First-principles data

compound & symmetry & system & functional & formation energy [eV atom⁻¹] \\
\hline
MoTe$_{6}$O$_{6}$F$_{30}$ & P$\bar{1}$, No. 2 & - & r2SCAN+D4 & -2.07 \\
Ti$_{12}$Ga$_{8}$SiN$_{3}$ & R32, No. 155 & no spin & r2SCAN & -0.84 \\
Sc$_{5}$N$_{4}$ & C2/m, No. 12 & - & r2SCAN & -1.95 \\
ZnMnS$_{2}$ & P3m1, No. 156 & - & r2SCAN+rVV10 & -1.02 \\
BaInAs & P4/nmm, No. 129 & - & r2SCAN & -0.89 \\
U$_{2}$O$_{5}$ & Pbam, No. 55 & - & r2SCAN & -3.49 \\
Ge$_{2}$As$_{2}$Se$_{5}$ & P$\bar{3}$m1, No. 164 & - & vdW-DF-cx & -0.18 \\
ZrNb3C4 & Pm-3m & - & r2SCAN & -0.72 \\
Zr$_{23}$TaN$_{12}$ & Pmm2, No. 25 & - & r2SCAN & -1.36 \\
Y36W5SeO72 & P-1 & - & r2SCAN & -3.56 \\
Er$_{3}$NiCu$_{2}$Al$_{3}$ & P$\bar{6}$2m, No. 189 & - & r2SCAN & -0.56 \\
Sr7Cu8VO16 & Imm2 & - & r2SCAN+U & -1.90 \\